Computed values

Crystal; Space group; System; Method; Remark; Result
Y2Sc2AlInN6; P2/m; -; DFT (LDA); doubtful; reciprocal of the direction-averaged inverse hole effective mass 0.459 m_e
WMoTe4; Cm; -; DFT-PBE; -; reciprocal of the direction-averaged inverse hole effective mass 1.345 m_e
NaLiTa2O6; R3; -; DFT-PBE; -; reciprocal of the direction-averaged inverse hole effective mass 2.507 m_e
Y9Sc2InN12; C2/m; -; DFT-PBE; -; "reciprocal of the direction-averaged inverse hole effective mass 0.433 m_e; ΔE_mix vs. R-3m Y3ScN4 and R-3m Y3InN4 4.894 meV per atom"
MgGeO3; C2/m; -; DFT-PBEsol; doubtful; reciprocal of the direction-averaged inverse hole effective mass 8.447 m_e
Ba2SrHf2TiO9; Cmmm; -; DFT-PBE; doubtful; reciprocal of the direction-averaged inverse hole effective mass 1.501 m_e
Ga5P2As3; Imm2; -; PBEsol+D3; -; reciprocal of the direction-averaged inverse hole effective mass 0.139 m_e
HfSn2GeO8; P2/m; -; DFT-PBEsol; -; "reciprocal of the direction-averaged inverse hole effective mass 1.613 m_e; polycrystalline shear modulus in the Voigt-Reuss-Hill approximation 99.87 GPa; modulus of elasticity (Hill average) 258.5 GPa; Poisson's ratio (Voigt–Reuss–Hill average) 0.294; speed of sound (longitudinal, polycrystalline) 6.807 km s⁻¹; polycrystalline transverse sound velocity 3.675 km s⁻¹"
CsRbMg2Cl6; P-6m2; -; DFT (r2SCAN); -; reciprocal of the direction-averaged inverse hole effective mass 2.130 m_e
WMoS2Te2; -; freestanding sheet; DFT (r2SCAN); -; reciprocal of the direction-averaged inverse hole effective mass 3.062 m_e
SrCaAu4O8; I-4; -; WC; doubtful; reciprocal of the direction-averaged inverse hole effective mass 3.574 m_e
Sn2Ge2SSe3; Pm; -; DFT (LDA); -; reciprocal of the direction-averaged inverse hole effective mass 0.259 m_e